CrSiPO (P4/nmm) | r2SCAN | O 2p PDOS per atom integrated over occupied states: 5.1 | normalized first moment of the occupied O 2p projected density of states about EF: -5.29 eV
La6BiAs3Te2 (C2/m) | r2SCAN+rVV10 | La 5d PDOS per atom integrated over occupied states: 2.0 | La 4f PDOS per atom integrated over occupied states: 0.2 | normalized first moment of the occupied La 4f projected density of states about EF: -2.10 eV | Bi 6s PDOS per atom integrated over occupied states: 1.6 | normalized first moment of the occupied Bi 6s projected density of states about EF: -10.58 eV | Bi 6p PDOS per atom integrated over occupied states: 3.7
LaSc3Cu8 (P3m1) | r2SCAN | La 5d PDOS per atom integrated over occupied states: 3.0 | normalized first moment of the occupied La 5d projected density of states about EF: -2.42 eV | La 4f PDOS per atom integrated over occupied states: 0.2 | normalized first moment of the occupied La 4f projected density of states about EF: -1.82 eV | Sc 3d PDOS per atom integrated over occupied states: 1.9 | normalized first moment of the occupied Sc 3d projected density of states about EF: -1.92 eV
BaNi3As2 (C2/m) | r2SCAN | Ba 5p PDOS per atom integrated over occupied states: 6.0 | normalized first moment of the occupied Ba 5p projected density of states about EF: -13.88 eV | Ni 3d PDOS per atom integrated over occupied states: 8.9 | normalized first moment of the occupied Ni 3d projected density of states about EF: -1.95 eV | As 4s PDOS per atom integrated over occupied states: 1.7 | normalized first moment of the occupied As 4s projected density of states about EF: -11.73 eV
Zr2NbRu3 (Cmmm) | r2SCAN | Zr 4d PDOS per atom integrated over occupied states: 2.9 | normalized first moment of the occupied Zr 4d projected density of states about EF: -3.28 eV | Nb 4d PDOS per atom integrated over occupied states: 4.0 | normalized first moment of the occupied Nb 4d projected density of states about EF: -3.40 eV | Ru 4d PDOS per atom integrated over occupied states: 7.3 | normalized first moment of the occupied Ru 4d projected density of states about EF: -3.23 eV
Sc2MnAlC (P4/mmm) | r2SCAN | Sc 3d PDOS per atom integrated over occupied states: 1.9 | normalized first moment of the occupied Sc 3d projected density of states about EF: -2.14 eV | Mn 3d PDOS per atom integrated over occupied states: 5.5 | normalized first moment of the occupied Mn 3d projected density of states about EF: -2.97 eV | Al 3p PDOS per atom integrated over occupied states: 2.6 | normalized first moment of the occupied Al 3p projected density of states about EF: -1.99 eV
C11H15BO3 (P-1) | r2SCAN+rVV10 | C 2p PDOS per atom integrated over occupied states: 2.9 | centroid of the occupied C 2p PDOS (E_VBM = 0): -4.45 eV | H 1s PDOS per atom integrated over occupied states: 0.7 | centroid of the occupied H 1s PDOS (E_VBM = 0): -5.33 eV | B 2p PDOS per atom integrated over occupied states: 1.3 | centroid of the occupied B 2p PDOS (E_VBM = 0): -5.11 eV
Cs3AgCo2Br8 (P-3m1) | r2SCAN+U+rVV10 | Br 4p PDOS per atom integrated over occupied states: 5.6 | centroid of the occupied Br 4p PDOS (E_VBM = 0): -1.76 eV